## In5Al2As7 [#119], point defect Pb_In (site 1 of 3), substituted fraction x = 1/10
DFT-LDA results
remark: doubtful: it includes the strain energy of another functional's geometry
substitutional energy: 1.07 eV

## K5HBr4 [I4/mmm], Rb substituting for K (next to 6 Br), 1 in 15
LAK results
remark: doubtful: it includes the strain energy of another functional's geometry
substitutional energy: 0.08 eV

## SrIrIn2 [#63], point defect K_Sr, substituted fraction x = 1/8
r²SCAN results
remark: doubtful
substitutional energy: 1.69 eV

## LaAuS2 [#57], point defect As_S (5-fold site), substituted fraction x = 1/16
r²SCAN results
substitutional energy: 2.58 eV

## La3Pd4Zn4 [C2/m], Pt substituting for Pd (next to 3 La and 6 Zn), 1 in 12
SevenNet-l3i5 (machine-learned potential) results
substitutional energy: -0.48 eV

## ordered InP0.5Sb0.5 [#6], point defect Cd_In (site 4 of 6), substituted fraction x = 1/12
PET-OMAD-S (machine-learned potential) results
substitutional energy: 0.49 eV

## Ba2VS4 [#139], point defect Fe_V, substituted fraction x = 1/5
HSE results
remark: doubtful: it includes the strain energy of another functional's geometry
substitutional energy: 1.36 eV

## AuI [Cmme], S substituting for I, 1 in 16
PET-OMat-S (machine-learned potential) results
remark: doubtful: it includes the strain energy of another functional's geometry
substitutional energy: 0.89 eV

## Pd2Au [I4/mmm], Ga substituting for Au, 1 in 9
PET-OMat-S (machine-learned potential) results
substitutional energy: -1.49 eV

## WCr4Ga [F-43m], Cu substituting for Cr, 1 in 16
GGA-PBEsol results
substitutional energy: 1.12 eV

## Li4WO5 [#2], point defect Pb_Li (site 2 of 5), substituted fraction x = 1/16
r²SCAN results
substitutional energy: 5.74 eV

## Hf3Nb4C2N5 [#1], point defect Se_N (site 3 of 5), substituted fraction x = 1/10
DFT-LDA results
remark: doubtful: it includes the strain energy of another functional's geometry
substitutional energy: 5.59 eV

## Sc3TlB [#166], point defect Se_B, substituted fraction x = 1/7
PET-OMat-S (machine-learned potential) results
substitutional energy: -2.45 eV

## Ge3Zr2TiO9 [#143], point defect Sn_Ge (site 2 of 3), substituted fraction x = 1/9
HSE results
substitutional energy: -0.28 eV

## baddeleyite-type TiO2 [#14], point defect Lu_Ti, substituted fraction x = 1/8
r²SCAN results
remark: doubtful
substitutional energy: 1.62 eV

## stannite Cu2ZnSnSe4, point defect Li_Sn, substituted fraction x = 1/4
r2SCAN+rVV10 results
substitutional energy: -0.04 eV

## ScSbSe2Te [#1], point defect Br_Te (next to 2 Sb and 1 Sc), substituted fraction x = 1/6
rMS-RPBEl results
remark: doubtful: it includes the strain energy of another functional's geometry
substitutional energy: 0.42 eV

## Pt9CuSn2 [#123], point defect Au_Pt (site 4 of 4), substituted fraction x = 1/18
r2SCAN-L results
remark: doubtful: it includes the strain energy of another functional's geometry
substitutional energy: 0.27 eV

## TaW6Mo [#123], point defect Zr_Ta, substituted fraction x = 1/4
r2SCAN+SOC results
substitutional energy: 0.77 eV

## YPtAs [P63/mmc], Hf substituting for Y (site 1 of 2), 1 in 12
MACE-MPA-0 (machine-learned potential) results
substitutional energy: 1.60 eV

## Nb4InGaB2 [#187], point defect Cd_In, substituted fraction x = 1/4
PET-OMat-S (machine-learned potential) results
substitutional energy: 0.53 eV

## CaTi2O4 [Cmcm], Hf substituting for Ca, 1 in 6
DFT-LDA results
remark: doubtful: it includes the strain energy of another functional's geometry
substitutional energy: 1.76 eV

## Ca2NI [#194], point defect La_Ca, substituted fraction x = 1/16
DFT-LDA results
remark: doubtful: it includes the strain energy of another functional's geometry
substitutional energy: 0.37 eV

## Ba2IrPt3Ge4 [P-4m2], Sr substituting for Ba, 1 in 8
BEEF-vdW results
remark: doubtful: it includes the strain energy of another functional's geometry
substitutional energy: -0.09 eV

## AuCu3Zn4 [#123], point defect In_Zn, substituted fraction x = 1/16
HSE results
remark: doubtful: it relaxed to a cell whose proportions differ from the given one's by over 8%
substitutional energy: 0.28 eV

## CuAl2-type AgIn2, point defect Ti_In, substituted fraction x = 1/16
DFT-LDA results
remark: doubtful: it includes the strain energy of another functional's geometry
substitutional energy: 0.75 eV

## Bi5SbSe2Te7 [#1], point defect P_Se (next to 6 Bi), substituted fraction x = 1/4
r2SCAN+D3(BJ)+SOC results
remark: doubtful: it includes the strain energy of another functional's geometry
substitutional energy: 1.77 eV

## Cr [#223], point defect Ti_Cr (14-fold site), substituted fraction x = 1/32
r2SCAN+rVV10 results
substitutional energy: 0.28 eV

## TiNbAl2 [P4/mmm], Hf substituting for Nb, 1 in 8
r2SCAN+SOC results
substitutional energy: 0.07 eV

## double perovskite Sr2InSbO6, point defect S_O (site 3 of 3), substituted fraction x = 1/24
DFT-LDA results
remark: doubtful: it includes the strain energy of another functional's geometry
substitutional energy: 3.97 eV

## Sc2BiS [#166], point defect Se_S, substituted fraction x = 1/7
PET-MAD-S 1.6 (machine-learned potential) results
substitutional energy: 0.53 eV

## Pt2PdAl [Fmmm], Sn substituting for Al, 1 in 8
GGA-PBEsol results
substitutional energy: 1.13 eV